Calculated properties

According to DFT-LDA, the point defect Hg_Ga in rhombohedral LaGaO3 (1 of 6 replaced) (remark: doubtful: it includes the strain energy of another functional's geometry) has an energy of substitution of 6.62 eV.
According to optB86b-vdW, the point defect Hg_Al (site 1 of 2) in Nb-Mo-Al compound Nb12MoAl3 (Pmmm) (1 of 6 replaced) (remark: doubtful: it includes the strain energy of another functional's geometry) has an energy of substitution of 0.93 eV.